Calculations on NaHgAs (P4/nmm) with SevenNet-0 (machine-learned potential) (remark: doubtful: it relaxed to a cell whose proportions differ from the given one's by over 8%) yield a softest optical mode frequency at q = 0 (negative if unstable) of -39.44 cm-1.